DFT results

Q: What does hybrid DFT (HSE06) give for a Pd atom occupying an In lattice site (PdIn) in zincblende InP (most stable configuration of each charge state) (remark: the same atoms are lower as another defect; the spin is unsure)?
A: The relaxation volume ΔV_rel of the +1 charge state, Fermi energy at the valence band edge is -12.0 Å3, the charge-state +1 relaxation volume, Fermi level pinned to the conduction band edge is 2.1 Å3, the minimum dE_f/dε over defect orientations for biaxial tensile strain in the (001) plane, q = +1, E_F at the VBM is -7 meV/%, the upper bound over defect orientations of the formation energy change per unit tensile biaxial strain in the (001) plane, charge +1, Fermi level at VBM is 76 meV/%, the strain derivative of the defect formation energy for uniaxial stress along [110] (tensile strain positive), charge state +1, E_F at the VBM, minimum over defect orientations is -5 meV/% and the strain coefficient of the formation energy (tension positive) for uniaxial loading along [110] with free lateral relaxation, most positive over orientations, charge +1, Fermi level at E_V is 47 meV/%.

Task: estimate the hybrid DFT (HSE06) result for an O atom (bonded to 1 H at 0.98 Å, 1 Ga at 2.11 Å, 1 In at 2.24 Å and 1 Hf at 2.33 Å; bonded to the added H; 1.9 Å into the amorphous In3GaZn2O8 from the interface) at N on O's site with added H (charge +5; spin moment 1 μB; 1.8 Å into the amorphous In3GaZn2O8 from the interface) in a stack of a-HfO2/a-In3GaZn2O8 stack (remark: one small model of the interface; includes a wider rearrangement of the stack; atoms move off their sites).
Answer: oxygen partial atomic charge (IAO scheme, ground state) -0.74 e